Computed values

metal-insulator-metal stack of monoclinic (010) HfO2 with (001) TiN electrodes, O atom (bonded to 1 Hf at 1.93 Å, 1 Ti at 2.00 Å and 1 La at 2.18 Å; bonded to the added La; 1.9 Å into the monoclinic HfO2(010) from the electrode's outer plane) at La on Hf's site (2.8 Å into the monoclinic HfO2(010) from the electrode's outer plane) in a stack / r2SCAN ΔSCF (remark: atoms' shifts narrowly missed their lab check; one small model of the interface; the stack has a lower, rebuilt form; the shift's zero is unsure by a few tenths of an eV) / O 1s binding energy minus its mean over atoms 3 to 5.5 Å from the metal in monoclinic HfO2(010) without the defect -1.02 eV
baddeleyite-type hafnia, hafnium-site aluminum (Al_Hf), charge -1 / DFT (r2SCAN) (remark: such values missed their lab check, which had only other elements; the frozen core may make Hf's shifts 10 to 20% too large) / initial-state ΔBE(Hf 4f) vs. defect-free crystal (single atom at r = 3.1 Å from defect center) -0.29 eV / initial-state ΔBE(Hf 4f) vs. defect-free crystal (single atom at r = 3.3 Å from defect center) -0.21 eV / Hf 4f binding energy shift from the defect-free crystal in the initial-state approximation, for one atom 3.4 Å from the defect centre (lower value of 2 site types at this distance) -0.25 eV / Hf 4f BE shift vs. defect-free bulk in the initial-state approximation (single atom 3.4 Å from the defect centre, higher-valued of 2 environments at this distance) -0.18 eV / initial-state ΔBE(Hf 4f) vs. defect-free crystal (single atom at r = 3.5 Å from defect center) -0.39 eV / initial-state ΔBE(Hf 4f) vs. defect-free crystal (single atom at r = 3.6 Å from defect center) -0.33 eV
ferroelectric LiTaO3 in R3c, P on O's site, with the pure elements as reservoirs / hybrid DFT (HSE06) (remark: an unsure finite-size correction; not checked against measurements) / midgap formation energy 2.45 eV / ground-state defect charge for EF − EV = Eg/2 7 e / formation energy (charge +7, Fermi level at VBM) -16.76 eV
glassy LaAlO3, reaction La-O + H2O → La-OH + H-O of one molecule with one La-O bond, at one 2.5 Å bond picked as typical, with the attacked La bonded to 8 O, and the leaving O to 1 Al and 3 La at angles of 92°, 98° and 104° to the bond / r2SCAN+rVV10 (remark: a learned potential made the glass; other bonds change too; rough, as the saddle's unstable mode wasn't resolved; the attacked bond doesn't fully break; a higher saddle may lie on the way) / ZPE(TS) − ZPE(free gas) − ZPE(empty glass) 0.05 eV
CHCHCCO(a) → CHCHC(a) + CO(a) on the iridium (111) surface / r2SCAN+rVV10//rev-vdW-DF2 (remark: not checked against measurements) / ΔE_rxn (species adsorbed separately) -1.10 eV
an isolated pair of neutral F and Bi atoms, lowest electronic state found, relative to the separate atoms / scalar-relativistic r2SCAN (remark: not checked against measurements) / interatomic potential at 0.25 Å 7255.0 eV / interatomic potential at 0.3 Å 4681.0 eV / interatomic potential at 0.35 Å 3167.0 eV / interatomic potential at 0.4 Å 2227.1 eV / interatomic potential at 0.45 Å 1606.8 eV / interatomic potential at 0.5 Å 1178.1 eV
clean (100)-oriented TiN surface, (1-ethyl-1,4-cyclohexadiene)(ethylbenzene)ruthenium adsorbed on a full inhibitor layer of butanal (bound by butanal → C4H7O* + ½ H2; 5.6 per nm²), 1.78 nm² cell / r2SCAN+rVV10 (remark: not checked against measurements; its electronic state is in doubt) / molecular adsorption energy (negative if bound) -0.60 eV
ScCu4Sn in F-43m, r2SCAN structure / PBEsol + Boltzmann transport with a constant mean free path (remark: the same calculation in r2SCAN missed its lab check; the lattice has imaginary phonons at 295 K in one or more functionals) / 295 K ordinary Hall coeff. (low field, − for electrons, + for holes) -2.56 ×10⁻¹⁰ m³/C
Si3Ge (P-4m2) with Bi on 2.08% of the Si sites (7.5×10²⁰ cm⁻³), ordered alloy, periodic array of neutral dopants, site beside 2 Si and 2 Ge, at the undoped r2SCAN lattice, site symmetry mm2, no spin-orbit coupling / DFT (r2SCAN) (remark: not checked against measurements; another form is close in energy, and other methods may prefer it) / penetration of the Fermi level into the rigid conduction band of the undoped host filled with as many electrons 0.403 eV / density of states at EF with the host bands unperturbed and EF shifted to give the same electron concentration 4.2e+21 per eV per cm³
bare AlN(10-10), band of the rock of CH3 bonded to N (mixed with the umbrella of CH3 bonded to Si; the highest in wavenumber of 4 such; one mode per cell) at the reacting site after the step SiMe3(NMe2) → SiMe3* + NMe2*, 0.9 nm² cell / DFT (PBEsol) (remark: the product may have lower forms) / ω_harm 1220 cm⁻¹
the gas-phase dissociation Me2S → CH3SCH2 + H, parent molecule: dimethyl sulfide / CCSD(T)//ωB97X-D3(BJ) (remark: not checked against measurements) / bond strength (BDE, 0 K) 3.97 eV
gaseous SiH3(NEt2), name: (diethylamino)silane / r2SCAN-D4//ωB97X-D3(BJ) (remark: not checked against measurements) / IP_vert 8.01 eV / adiabatic ionisation energy 7.59 eV